DFT results

Pb₂Sr₂NaB₃N₆ (Fmmm, No. 69) / SCAN (remark: doubtful: it includes the strain energy of another functional's geometry) / ΔH_mix relative to NaSr₄B₃N₆ (Im-3m) and NaPb₄B₃N₆ (Im-3m) -9.963 meV per atom
PbSr₃NaB₃N₆ (R-3m, No. 166) / HSE06 hybrid DFT (remark: doubtful: the cell and its end members may not have kept one structure) / ΔH_mix relative to NaSr₄B₃N₆ (Im-3m) and NaPb₄B₃N₆ (Im-3m) -8.082 meV per atom